First-principles data

Ga2Al2BAs5 (R3m) was studied in DFT (r2SCAN), where its electron effective mass equals 0.10 m_e.

Within mBEEF, ordered Ba0.75Ca0.25S (Cmmm) (remark: doubtful) is found to have an electron effective mass of 0.49 m_e.

BeZn3S3Te (P3m1) was studied in DFT (r2SCAN), where its electron effective mass equals 0.22 m_e.

BaAlGaTe4 (P-42m) was studied in HISS, where its electron effective mass equals 0.28 m_e.

Within TASK, AgHg2BTe4 (I-4) (remark: doubtful: the gap is so narrow that the bands may be inverted) is found to have an electron effective mass of 0.03 m_e.

Within DFT (r2SCAN), Sc3InGa2N6 (Pmmm) is found to have an electron effective mass of 0.22 m_e.

Within hybrid DFT (HSE06), ordered SrSe0.8Te0.2 (Immm) (remark: doubtful) is found to have an electron effective mass of 0.38 m_e.

Cd2SnS3 (P-3m1) (with the lattice vectors of Pb2SnS3) was studied in DFT (PBEsol) (remark: doubtful: the gap is so narrow that the bands may be inverted), where its electron effective mass equals 0.21 m_e.